According to HSEsol, Tl7Sn3 in C2/m has a volume of 28 Å³/atom.
According to HSE06, Al$_4$W$_2$Nb$_5$Ti in I4mm has a calculated band gap of 0.0 eV.
At the r2SCAN level, Nb3N2 in R-3c shows a lattice constant a of 5.262 Å, a lattice constant c of 15.55 Å, a density of 8.196 g/cm³ and a mean distance to the nearest neighbour of 2.139 Å.
At the MACE-MPA-0 (machine-learned potential) level, Cd2Mn5Te7 in R3m (remark: not the ground state; without LO-TO splitting) shows a highest zone-center phonon frequency of 175 cm-1.
According to MGGAC, Ba2TlInBr5Cl in P1 (remark: doubtful) has a hole mass (harmonic mean over directions) of 2.311 m_e.
According to DD-RSH-CAM, Mg3Cd3Se5Te in P3m1 (-2.4% uniaxial strain along [0001], other dimensions held) has a calculated smallest direct gap of 2.010 eV.
According to rev-vdW-DF2, Sn$_2$HfS$_3$Se$_3$ in P3m1 has a mean electron effective mass of 0.43 m_e.
At the PBEsol level, MgCdZn2S4 in I-42m (+0.75% uniaxial strain along [110]) shows a static dielectric constant of 9.